compound  symmetry  functional  magnetic moment [μB per atom]
AgSr₂O₂I₂  I4/mmm, No. 139  r2SCAN+rVV10  0.00
BaCd3In2  P6/mmm  DFT (PBE)  0.00